Task: estimate the DFT (r2SCAN) result for TaNbAs3P (Cm) (remark: doubtful: it includes the strain energy of another functional's geometry).
Answer: energy of mixing from Nb2As3P and Ta2As3P in the C2/m structure -0.511 meV/atom